Calculated properties

crystal, system, method, remark, "adsorption energy for molecular (undissociated) adsorption, negative if favorable [eV]"
amorphous SiO2 with 4.1 OH/nm², "Mo(CO)6 adsorbed on a full inhibitor layer of benzotriazole (bound by benzotriazole + OH* → C6H4N3* + H2O; 2.1 per nm²), less one molecule per cell,, 1.45 nm² cell", ωB97M-V//r2SCAN+rVV10, not checked against measurements; one patch of a glass that a learned potential made; the reference layer relaxed to a lower form; the slab has a lower form, -0.63
bare Ru(0001), "RuO4 adsorbed on a full inhibitor layer of (dimethylamino)trimethylsilane (bound by SiMe3(NMe2) → SiC5H14N* + ½ H2; 1.9 per nm²), less one molecule per cell,, 1.57 nm² cell", r2SCAN+rVV10, not checked against measurements, -4.32